Within DFT (r2SCAN), an O atom (bonded to 2 In and 2 Ga; 3.12 Å from the defect) at an O vacancy holding one H (charge -1; as H on metal; the missing O was bonded to 2 In, 1 Ga and 1 Zn; nearest metals In at 2.1 Å, Ga at 2.1 Å, Zn at 2.2 Å, In at 2.3 Å and Zn at 3.3 Å) in glassy InGaZnO₄ (remark: such values missed their lab check; a learned potential made the glass; it may ionize in a larger cell; metals trap two of the electrons, and in HSE06 such forms are almost never as stable as charge +1) is found to have a quadrupole coupling C_Q of ¹⁷O of -2.93 MHz and a field-gradient asymmetry η of 0.53.